Calculated properties

Within PBEsol ΔSCF on r2SCAN+rVV10 geometries, a surface Al atom (bonded to 3 O, and to F of the adsorbate; 0.5 Å above the adsorbate-free surface's top heavy atom) beside reacted MoF6 (split into F4Mo (on Al and O) and 2 × F (on Al)) on bare α-Al2O3(0001) (coverage 0.73 per nm²) (remark: its lab check passed, but had no case like this; other products may be lower) is found to have an Al 2p3/2 CLS relative to the substrate component of -0.16 eV.